1. 4H-carborundum, point defect Pd_Si, in its lowest form at each charge: r2SCAN meta-GGA (remark: not checked against measurements) lowest of the three principal elastic dipole components, charge -1, Fermi level pinned to the VBM (positive = lattice dilation) 8.9 eV, intermediate principal component of the defect elastic dipole in charge state -1, Fermi energy at the valence-band maximum, positive for a defect that expands the host 8.9 eV, maximum eigenvalue of the elastic dipole tensor Pij for q = -1 and EF = E_VBM (positive = expansive) 13.8 eV
2. Cu (Fm-3m), Cr on Cu's site next to a vacancy of Cu, in the lowest form on its migration path: RPBE (remark: a rival form or path lies close; the same calculation in PBEsol missed its lab check) lowest principal value of the force dipole tensor (positive when it dilates the crystal) -1.4 eV, second-largest principal component of the elastic dipole tensor (positive if the defect expands the lattice) -0.2 eV, highest principal component of the elastic dipole tensor, P_max (positive for expansion of the host) 0.5 eV